compound; functional; remark; adatom adsorption energy, E_ads = E(slab+atom) − E(slab) − E(atom) [eV]
isolated Ru adatom on Pt(111) under 3% biaxial compressive strain; RPBE; the same calculation in r2SCAN+rVV10 missed its lab check on metal adatoms; -3.808
Os_1 on Cu(100); RPBE; the same calculation in r2SCAN+rVV10 missed its lab check on metal adatoms; -3.728